Computed values

amorphous In2O3, O atom (of a hydroxyl; neighbours In at 2.35 Å (which has 7 O), In at 2.43 Å (5 O), In at 2.46 Å (5 O); H at 0.969 Å; 0.97 Å from the defect) at interstitial H (charge -1; as a hydroxyl; nearest metals In at 2.6 Å, In at 2.7 Å, In at 2.8 Å, In at 2.8 Å and In at 2.9 Å) by r²SCAN ΔSCF (remark: a learned potential made the glass; metals trap two of the electrons, and in HSE06 such forms are almost never as stable as charge +1; includes a lasting rearrangement of the glass; without the cell's charged background, about 0.2 eV higher per unit of positive charge) => O 1s core-level binding energy shift relative to the O average in the defect-free film 1.04 eV
nitrided SiO2 on Si0.75Ge0.25(110) pseudomorphically strained to Si, O atom (bonded to 2 Si at 1.61 to 1.66 Å with an angle of 145°; 3.4 Å from the defect's centre; 0.5 Å into the amorphous SiO2 from the interface) at a Si dangling bond (backed by two Si and one Ge) (charge 0; spin moment 1 μB; 1.0 Å into the Si0.75Ge0.25 from the interface) in a stack by HSE06 ΔSCF (remark: atoms' shifts narrowly missed their lab check; one small model of the interface; the mean of any spin-split line) => O 1s binding energy shift relative to the average inside the defect-free amorphous SiO2 -0.67 eV
amorphous In-Ga oxide (In:Ga = 3:1), O atom (neighbours In at 2.02 Å (which has 4 O), In at 2.10 Å (5 O), In at 2.12 Å (6 O); 3.16 Å from the defect) at an O vacancy (charge +2; the missing O was bonded to 2 In and 1 Ga; nearest metals Ga at 2.1 Å, In at 2.5 Å, In at 2.7 Å, In at 3.1 Å and In at 3.2 Å) by r²SCAN ΔSCF (remark: not checked against measurements; a learned potential made the glass; without the cell's charged background, about 0.2 eV higher per unit of positive charge) => O 1s core-level binding energy shift relative to the O average in the defect-free film -0.37 eV
amorphous Ga-Zn oxide (Ga:Zn = 2:1), O atom (neighbours Ga at 1.83 Å (which has 4 O), Ga at 1.85 Å (4 O), Zn at 1.97 Å (4 O)), defect-free, quenched sample 5 by LAK ΔSCF on r²SCAN geometries (remark: not checked against measurements; a learned potential made the glass) => O 1s core-level binding energy shift relative to the O average in the defect-free film 0.07 eV